DFT results

RhBi3Ag20F32 in I-42m by hybrid DFT (HSE06) => calculated Eg 2.35 eV
TaAlO4 in P-42_1m by DFT (r2SCAN) => E_form -3.17 eV atom⁻¹
Tc2VAs in Fm-3m, (110)-oriented surface by r2SCAN+rVV10 => E_vac − EF 4.51 eV
Pd9Ni3Ti4 in P-6m2 by DFT (r2SCAN) => E_form -0.57 eV atom⁻¹
In2BiO3F3 in Pca2_1 by DFT (r2SCAN) => calculated Eg 2.54 eV
paramelaconite (Cu4O3), (101)-oriented surface by r2SCAN+U+rVV10 (remark: may be polar) => surface energy γ 1.19 J/m^2
TiAg2TeO6 in R3 by DFT (r2SCAN) (remark: no self-trapped carrier was found) => self-trapping energy EST for electrons 0.00 eV
Na3GaO4 in P-1, (111)-oriented surface by DFT (r2SCAN) => surface energy γ 0.47 J/m^2
CuZn2Ta2N5 in Cmc21 by DFT (r2SCAN) => cell volume per atom 12.5 Å³/atom
PdPt3Sn4S4 in P1 by hybrid DFT (HSE06) => calculated smallest direct band-gap energy Eg,dir 1.02 eV, calculated E_gap with SO coupling 0.83 eV
Bi2Sn8HgIr7Rh2 in R-3m by DFT (r2SCAN) => formation energy with respect to competing phases 38 meV per atom, density of states at the Fermi level 0.39 per eV per atom
Sc2Mo3N6 in P63/mcm by DFT (r2SCAN) => net magnetic moment μ 0.00 μB/atom